Simulation summary

* W6MoRh (Cmmm): PET-MAD-S 1.6 (machine-learned potential) B<sub>0</sub> 248 GPa
* AgSbSe<sub>3</sub> (Cmcm): PBEsol D(E) averaged from about 0.2 eV below to about 0.2 eV above E<sub>F</sub> 0.211 states/eV per atom, Hill shear modulus 14.16 GPa, modulus of elasticity (Hill average) 39.27 GPa, Poisson's ratio (Hill) 0.387, v<sub>L</sub> (polycrystal) 3.432 km/s, aggregate shear-wave velocity V<sub>S</sub> 1.474 km/s
* CoPdPt<sub>2</sub>N (P4/mmm), in the CoPdNi<sub>2</sub>N lattice: MACE-MPA-0 (machine-learned potential) (remark: without LO-TO splitting) top zone-centre optical mode 743 cm^-1
* Hg<sub>2</sub>GeSiAs<sub>4</sub> (I-4), +2% uniaxial strain parallel to [001]: B1WC E<sub>strain</sub> 1.611 meV/atom, uniaxial normal stress (compression negative) 1.143 GPa